Computed values

monoclinic HfO2(001) after amination to coverages of 3.8 nm⁻² bridging NH2 and 3.8 nm⁻² bridging OH, reaction O-H* + HfCl4 → O-HfCl3* + HCl at a full inhibitor layer of aniline (bound by aniline + NH2* → C6H6N* + NH3; 3.8 per nm²), less one molecule per cell,, 1.06 nm² cell by ωB97M-V//r²SCAN+rVV10 (remark: not checked against measurements; the slab has a lower form) → overall reaction energy, separated reactants to separated products -0.97 eV
pristine (110) surface of NiAl, reaction Hf(MeCp)2Me(OMe) → C14H19HfO* + H* (by C-H scission; Hf(MeCp)2Me(OMe) = methoxo(methyl)bis(methylcyclopentadienyl)hafnium), 0.92 nm² cell by rev-vdW-DF2//r²SCAN+rVV10 (remark: not checked against measurements) → energy of the adsorbed products relative to the separated reactants -0.74 eV
pristine (100) surface of TiN, reaction ZrCl4 → ZrCl3* + Cl* at a full inhibitor layer of aniline (bound by aniline → C6H6N* + ½ H2; 4.5 per nm²), 1.78 nm² cell by optB88-vdW//r²SCAN+rVV10 (remark: not checked against measurements; other bonds change too; the inhibitors move aside, over an unknown barrier) → energy of the adsorbed products relative to the separated reactants 0.09 eV
methylated amorphous SiO2 (a model of SiOCH), with 2.8 Si-CH3 and 1.4 OH per nm², reaction O-H* + Co(iPr-amd)2 → O-Co(iPr-amd)* + HiPr-amd (Co(iPr-amd)2 = bis(N,N'-diisopropylacetamidinato)cobalt) at a full inhibitor layer of (dimethylamino)trimethylsilane (bound by SiMe3(NMe2) + H* → SiC3H9* + C2H7N; 0.7 per nm²), 1.45 nm² cell by rev-vdW-DF2//r²SCAN+rVV10 (remark: not checked against measurements; its electronic state is in doubt; one patch of a glass that a learned potential made; the slab may have a lower form) → energy of the adsorbed products relative to the separated reactants -0.78 eV
bare Cu(110), reaction Ru(tmm)(CO)3 → Ru(tmm)(CO)2* + CO* (Ru(tmm)(CO)3 = tricarbonyl(trimethylenemethane)ruthenium) at a full inhibitor layer of aniline (bound by aniline → C6H6N* + ½ H2; 3.7 per nm²), less one molecule per cell,, 1.08 nm² cell by optB88-vdW//r²SCAN+rVV10 (remark: not checked against measurements; the inhibitors move aside, over an unknown barrier) → energy of the adsorbed products relative to the separated reactants -0.30 eV
clean (0001) facet of Ru, reaction Ru(acac)3 → C15H20O6Ru* + H* (by C-H scission; Ru(acac)3 = tris(acetylacetonato)ruthenium) at a full inhibitor layer of bis(dimethylamino)dimethylsilane (bound by SiMe2(NMe2)2 → SiC6H17N2* + ½ H2; 1.9 per nm²), less one molecule per cell,, 1.57 nm² cell by rev-vdW-DF2//r²SCAN+rVV10 (remark: not checked against measurements) → energy of the adsorbed products relative to the separated reactants -1.89 eV
clean (110) facet of W, reaction [C8H20NSi]* + HfCl4 → Cl* + [C8H20NSi]HfCl3* at a full inhibitor layer of (tert-butyl)(dimethylamino)dimethylsilane (bound by SiMe2(tBu)(NMe2) → SiC8H20N* + ½ H2; 2.0 per nm²), 1.48 nm² cell by r²SCAN+rVV10 (remark: not checked against measurements) → energy of the adsorbed products relative to the separated reactants 0.37 eV
wurtzite CoO(0001) with 5.7 bridging OH per nm² (a model of cobalt's native oxide), reaction O-H* + HfCp2Me2 → O-Hf(C5H5)Me2* + CpH (HfCp2Me2 = bis(cyclopentadienyl)dimethylhafnium), 1.40 nm² cell by r²SCAN+rVV10 (remark: not checked against measurements) → energy of the adsorbed products relative to the separated reactants -1.14 eV, overall reaction energy, separated reactants to separated products -0.68 eV, by-product desorption energy 0.46 eV